First-principles data

| crystal | symmetry | system | functional | remark | result |
|---|---|---|---|---|---|
| Li<sub>4</sub>Mg<sub>2</sub>SiGe | No. 35 | neutral Mg monovacancy (V<sub>Mg</sub>) (site 3 of 3), supercell size: 32 atoms | r2SCAN meta-GGA | - | maximum atomic displacement in the host lattice 1.073 Å |
| MgTiAu<sub>4</sub> | No. 123 | - | r2SCAN meta-GGA | - | mean atomic volume 17.1 Å3/atom |
| RuCoNi2Si8 | Fmmm | - | DFT (PBEsol) | - | density of states N(E) averaged over approximately E<sub>F</sub> ± 0.4 eV 0.304 states/eV per atom |
| Ba2Ag4SnGe3 | P-4m2 | - | r2SCAN meta-GGA | - | density of states N(E) averaged over approximately E<sub>F</sub> ± 0.4 eV 0.468 states/eV per atom |
| tistarite (titanium(III) oxide) | - | (11-20) surface plane, t<sub>film</sub> = 10.1 Å | DFT (PBEsol) | - | density of states N(E) averaged over approximately E<sub>F</sub> ± 0.2 eV 0.415 states/eV per atom |
| YbMgGe | No. 62 | neutral Ge monovacancy (V<sub>Ge</sub>), 24-atom supercell, referenced to the pure elements | DFT (PBEsol) | - | ΔE<sub>f</sub> 2.69 eV |
| (110) Ba<sub>2</sub>AuCu surface | No. 225 | t<sub>film</sub> = 11.0 Å | HSE12s | doubtful | density of states N(E) averaged over approximately E<sub>F</sub> ± 0.2 eV 0.894 states/eV per atom |
| CsTl2NbTe4 | I-42m | - | HSE06 hybrid DFT | - | mean atomic volume 41.4 Å3/atom |
| Ta<sub>4</sub>SnC<sub>2</sub>As | No. 187 | neutral C monovacancy (V<sub>C</sub>), 32-atom supercell, referenced to the pure elements | r2SCAN meta-GGA | - | ΔE<sub>f</sub> 1.77 eV |
| HfTaFe<sub>4</sub> | No. 216 | neutral Ta monovacancy (V<sub>Ta</sub>), 24-atom supercell, referenced to the pure elements | HSE06 hybrid DFT | doubtful: it includes the strain energy of another functional's geometry | ΔE<sub>f</sub> 3.23 eV |
| CaZnIn | No. 189 | - | DFT (PBEsol) | - | mean atomic volume 23.2 Å3/atom |
| Mn<sub>4</sub>CrSe<sub>8</sub> | No. 166 | substitutional Ge impurity at the Mn site (Ge<sub>Mn</sub>) (site 1 of 2), 1 out of 8 | DFT-LDA | - | density of states N(E) averaged over approximately E<sub>F</sub> ± 0.4 eV 0.457 states/eV per atom; spin polarization near E<sub>F</sub> 37.17 %; total spin magnetic moment of the cell 30.68 μB; maximum atom-resolved spin moment 4.432 μB |